CsCl (Pm-3m); PBE+D3(BJ); B0: 17 GPa; vs observed: bulk modulus = 18.27 GPa (cesium chloride, single crystal, from stiffness constants)
Pb₄SSeTe₂ (Pmmm); PBEsol; B0: 49 GPa
GaIn₄P₃Sb₂ (R3m); PET-MAD-S 1.6 (machine-learned potential); B0: 54 GPa
Cd₃HgSSe₂Te (Cm); Stillinger-Weber (force field); B0: 52 GPa
Al₃As₄Ga₂Sb (R3m); PET-MAD-S 1.6 (machine-learned potential); B0: 64 GPa
SnGeSeTe (R3m); MACE-MPA-0 (machine-learned potential); B0: 28 GPa
In₃O₆Sc (R3); PBE; B0: 157 GPa
ordered ZnTe₀.₇₅Se₀.₂₅ (P-43m); PBEsol; B0: 53 GPa
B6AsP2Sb3 (P31m); PBE; B0: 118 GPa
ordered Si₀.₅Ge₂.₅N₄ (R-3m); PBEsol; B0: 244 GPa
Be₄TiV (F-43m); SevenNet-0 (machine-learned potential); B0: 125 GPa
Cl₂H₄LiNaO₂ (Cmcm); PBE; B0: 21 GPa